With ωB97X-D3(BJ), we obtain for the encounter complex of GaF₃ and SiHCl preceding the gas-phase insertion that yields Ga(SiHClF)F₂ (in the singlet electronic state) a Ga–F distance (bond broken in the reaction) of 1.94 Å, a Mayer bond order for the gallium–fluorine bond that undergoes cleavage in the reaction of 0.47, a r_Ga–Si (bond formed during the reaction) of 3.04 Å, a Mayer bond index of the Ga-Si bond that the reaction creates of 0.03, a r_Si–F (bond formed during the reaction) of 1.81 Å and a Mayer bond index of the Si-F bond that the reaction creates of 0.63.
With ωB97X-D3(BJ), we obtain for the reaction of Ga(C₂H₅)F₂ with HF to form GaF₃ and C₂H₆ in the gas phase a distance between the newly bonded Ga and F atoms in the first product of 1.73 Å, a Mayer's bond order for the new gallium-fluorine bond in the first-listed product of 1.06, a Hirshfeld charge of Ga in the first product of 0.83 e, a H-C bond length in the second product (bond formed by the reaction) of 1.10 Å and a Mayer bond order between the newly bonded H and C atoms in the second product of 0.98.